compound & system & functional & remark & log10[k$_{des}$,mol (s⁻¹)] at 250 °C \\
\hline
a-SiO$_2$ slab with 4.1 surface OH per nm² & MoOCl4 adsorbed on a full inhibitor layer of butylphosphonic acid (bound by BuPO3H2 + OH* → PC4H10O3* + H2O; 3.4 per nm²), 1.45 nm² cell & transition-state theory on rev-vdW-DF2//r2SCAN+rVV10 & not checked against measurements; one patch of a glass that a learned potential made; the slab has a lower form; with estimated vibrations & 12.4 \\
amorphous Si$_3$N$_4$ surface with 4.3 NH$_2$ nm⁻² and 4.3 NH nm⁻² & MoCl5 adsorbed on a full inhibitor layer of butanoic acid (bound by nPrCOOH + NH2* → C4H7O2* + NH3; 4.3 per nm²), 1.16 nm² cell & transition-state theory on rev-vdW-DF2//r2SCAN+rVV10 & not checked against measurements; its electronic state is in doubt; one patch of a glass that a learned potential made; the slab has a lower form; with estimated vibrations & 12.1 \\